## Sr4Ga3 (space group P-3)
r2SCAN meta-GGA results
volume: 34.0 Å³/atom